formula & symmetry & functional & average volume per atom [Å³ per atom] \\
\hline
Ba$_{4}$PtP & #10 & MACE-MPA-0 (machine-learned potential) & 49 \\